ordered HgS0.5Se0.25Te0.25 (P-4m2)
functional: DFT (PBEsol)
bulk modulus B: 52 GPa

BaCa2GaO4F (I4/mcm), -3% biaxial strain in the (001) plane, other dimensions held
functional: DFT (PBEsol)
E_strain: 21.11 meV per atom
avg. in-plane stress (+ = tension): -8.550 GPa